{"compound": "tetragonal SrTiO3", "space_group": "I4/mcm", "system": "Al on Ti's site, charge 0, spin 1/2, about C1 symmetry, nucleus: Sr with 12 O at 2.65 to 2.86 Å, 2.79 Å from the atom with the most spin, mean of 2 alike", "method": "DD-PBE0 on HSE06 geometries", "remark": "this charge is never the stable one; some of the distortion may be the host's own", "quadrupole coupling eQVzz/h of ⁸⁷Sr [MHz]": 7.63, "net spin on the atom (in its Voronoi cell) [electrons]": -0.002}